Calculated properties

bare α-Al2O3(0001), surface Al atom (bonded to 3 O, and to F of the adsorbate; 0.3 Å above the adsorbate-free surface's top heavy atom; one of 2 alike) beside the adsorbed product of the step MoF6 → MoF5* + F*, coverage 0.73 per nm²
functional: PBEsol ΔSCF on r2SCAN+rVV10 geometries
remark: its lab check passed, but had no case like this; the product may have lower forms
XPS chemical shift of Al 2p3/2 from the substrate component: 0.49 eV